Computed values

rev-vdW-DF2 predicts that the band of the Si-H stretch of SiH bonded to three Si (one mode per cell) at the reacting site after the step NH3(g) → NH2* + H* (at the two atoms of one dimer (bare Si and bare Si)) on pristine Si(001)(2×1) (2.4 nm² cell) (remark: not checked against measurements; the product may have lower forms) has an infrared intensity (per cell, field normal to the surface) of 17 km/mol. PBEsol gives cobalt cluster (n = 6) on a monolayer MoSe$_2$ support (lowest form found, unreacted with the surface) (remark: the same calculation in r2SCAN+rVV10 missed its lab check; rests on an intact structure that is metastable against reacting with the surface; a cluster changed between flat and heaped in this method; the flat form isn't level) an energy to detach one atom as an isolated adatom of 1.33 eV, an energy to split into adsorbed clusters of 4 and 2 atoms of 1.62 eV and an energy to split into adsorbed clusters of 3 and 3 atoms of 2.36 eV. HSE06 predicts that wurtzite AlN alloyed with Zn and Ge at 8.33% and 8.33% of the cation sites, respectively (stress-free, one quasi-random Al40Zn4Ge4N48 cell) (remark: the same calculation in r2SCAN+rVV10 missed its lab check) has an optical permittivity perpendicular to c of 4.32 and an optical permittivity along c of 4.52. r2SCAN gives bcc-Ta ATGB Σ3 (110)/(114) (tilt axis [1$\bar{1}$0]) (remark: this method missed its lab check; may depend on the cell's size) a grain boundary energy of 1.08 J/m² and an excess volume per area of 0.15 Å. RPBE on rescaled rev-vdW-DF2 geometries gives C in place of one Ru atom in the top plane of the Ru(0001) surface (C relaxes off the site) (remark: the same calculation in rev-vdW-DF2 missed its lab check on pure metals; metastable, as the impurity lies lower away from the site) a substitution energy (C taken from gaseous CH4 minus 2 H2, Ru returned to solid Ru) of 3.34 eV and a segregation energy (from the like site 4.2 Å deep, negative if this site is favored) of -1.30 eV. r2SCAN gives an O atom (bonded to 4 Zn; 3.34 Å from the defect) at an O vacancy (charge 0; the missing O was bonded to 2 In and 2 Zn; nearest metals Zn at 1.6 Å, Zn at 1.8 Å, In at 1.9 Å, In at 2.8 Å and Zn at 2.9 Å) in indium zinc oxide (amorphous, 1 In per 3 Zn) (remark: not checked against measurements; a learned potential made the glass; with the core hole its sign may differ) an initial-state O 1s binding-energy shift (relative to its element's mean in the defect-free film) of 0.00 eV and an initial-state O 1s binding-energy shift (relative to the same atom without the defect) of 0.03 eV. r2SCAN+rVV10 gives a surface Ru atom (bonded to 6 Al and 4 Ru, and to Cl of the adsorbate; level with the adsorbate-free surface's top heavy atom; one of 4 alike) beside reacted PCl3 (split into P (on Al and Ru) and 3 × Cl (on Al and Ru)) on pristine RuAl(110) (coverage 1.00 per nm²) (remark: other products may be lower) a shortest bond length Ru-Al of 2.53 Å, a longest bond length Ru-Al of 2.64 Å, a shortest bond length Ru-Ru of 2.87 Å, a longest bond length Ru-Ru of 3.12 Å and a bond length Ru-Cl (to the adsorbate) of 2.63 Å. PBE0-D3(BJ)/SMD//B3LYP-D4 with no outer waters predicts that the aqueous conversion of [Bi(C2H8NO)(OH)(H2O)5]³⁺ (distorted pentagonal bipyramidal, singlet, ligand bound by 1 alcohol OH, protonated at amine N and coordinated alcohol O) to [Bi(C2H7NO)(H2O)6]³⁺ (dodecahedral, singlet, ligand bound by 1 alcohol OH and 1 amine N, protonated at coordinated alcohol O) (balanced by liquid water; ligand, in any protonation state: ethanolamine) (remark: not checked against measurements) has a standard Gibbs energy change at 25 °C of -1.3 kJ/mol. transition-state theory on ωB97M-V//r2SCAN+rVV10 gives the reaction O-H* + Hf(MeCp)2Me(OMe) → O-Hf(MeCp)2Me* + MeOH (Hf(MeCp)2Me(OMe) = methoxo(methyl)bis(methylcyclopentadienyl)hafnium) at a full inhibitor layer of trimethoxy(propyl)silane (bound by Si(nPr)(OMe)3 + H* → SiC5H13O2* + CH4O; 2.8 per nm²), less one molecule per cell, on amorphous SiO2 with 4.1 OH per nm² (1.45 nm² cell, gas at 10 Pa) (remark: not checked against measurements; a spectator ligand has slipped on or left its metal; one patch of a glass that a learned potential made; the slab has a lower form; with estimated vibrations) a log10 of the net rate per site in s⁻¹, ignoring competing reactions (150 °C) of -2.4, a log10 of the net rate per site in s⁻¹, ignoring competing reactions (250 °C) of -2.9 and a log10 of the net rate per site in s⁻¹, ignoring competing reactions (350 °C) of -3.2. r2SCAN+rVV10 predicts that BuSH adsorbed on bare RuO2(110) (coverage 0.85 per nm², intact) (remark: the slab's magnetism is unchecked; the slab's magnetism is probably much exaggerated; at best metastable, as a reacted form is lower in r2SCAN+rVV10) has a deformation energy of the surface of 0.17 eV, a deformation energy of the adsorbate of 0.18 eV, an interaction energy of the deformed adsorbate and surface of -2.62 eV and a nonlocal dispersion term of the adsorption energy of -0.64 eV. harmonic transition-state theory on r2SCAN+rVV10//rev-vdW-DF2 predicts that the decomposition of chemisorbed or physisorbed Ti(NH$_3$)F$_4$ to surface-bound Ti(NH$_3$)F$_3$ and F on N/Ti-terminated TiN(100) (remark: the same calculation in rev-vdW-DF2 missed its lab check on barriers; a lower minimum than the products' lies just after the saddle) has a log10 of the backward rate constant in s⁻¹ (300 °C, per site at unit coverages) of 8.0. PBEsol ΔSCF on r2SCAN geometries predicts that a vacant N site neighboring C substituting for N in beta-silicon nitride (charge 0, on the N site with 3 Si at 1.73 Å and the N site with 3 Si at 1.73 to 1.74 Å, atom: Si with 1 C at 1.68 Å and 2 N at 1.70 Å, 1.7 Å from the defect) (remark: such values missed their lab check; the frozen core may make Si's shifts 10 to 20% too large) has a core-level Si 2p binding-energy shift (relative to the perfect crystal) of -0.56 eV.